the study of adsorption in HSE06 (starting from r2SCAN's structures) run on LiTi2S4(100) surface in C2/m finished: OH adsorption energy (HSE06) = 1.26 eV, chlorine adsorption energy calculated with the HSE06 hybrid functional = 0.07 eV, HSE06 adsorption energy difference E_ads(Cl) − E_ads(OH) = -1.185 eV
the study of adsorption in HSE06 (starting from r2SCAN's structures) run on NiPdSi2(110) surface in Pmc2_1 finished: OH adsorption energy (HSE06) = -1.37 eV
the study of adsorption in HSE06 (starting from r2SCAN's structures) run on HoTaO4(010) surface in P2/c finished: OH adsorption energy (HSE06) = 2.16 eV
the study of adsorption in HSE06 (starting from r2SCAN's structures) run on Ca2V2O7(001) surface in P-1 finished: OH adsorption energy (HSE06) = 2.13 eV
the study of adsorption in HSE06 (starting from r2SCAN's structures) run on La3YO6(21-34) surface in R-3 finished: OH adsorption energy (HSE06) = 1.33 eV
the study of adsorption in HSE06 (starting from r2SCAN's structures) run on SrTeO4(010) surface in Pbcn, slab: large finished: OH adsorption energy (HSE06) = 2.16 eV
the study of adsorption in HSE06 (starting from r2SCAN's structures) run on Cu2MgO4(001) surface in I4_1/amd finished: OH adsorption energy (HSE06) = 1.88 eV
the study of adsorption in HSE06 (starting from r2SCAN's structures) run on Mg4MnO5(010) surface in Immm finished: OH adsorption energy (HSE06) = 0.60 eV